DFT-PBE run on KMg3ZnAsO3 (Amm2) (remark: doubtful: the cell and its end members may not have kept one structure) finished: energy of mixing ΔE_mix (reference states: KZn4AsO3 and KMg4AsO3, both in space group P-6m2) = -23.44 meV per atom